Mg3RuZn8 (P3m1, trigonal) by r2SCAN -> nearest-neighbour spacing d(Zn–Zn) 2.44 Å, dNN(Mg–Zn) 2.77 Å, dNN(Ru–Zn) 2.78 Å
Sc3Pt2Ga (P4/mmm) by r2SCAN -> dNN(Sc–Pt) 2.82 Å, dNN(Sc–Ga) 2.89 Å
VCrP2 (P-3m1) by r2SCAN -> dNN(Cr–P) 2.41 Å, dNN(V–P) 2.44 Å
YSc (P-3m1, trigonal) by r2SCAN -> nearest-neighbour spacing d(Sc–Sc) 3.27 Å, dNN(Y–Sc) 3.44 Å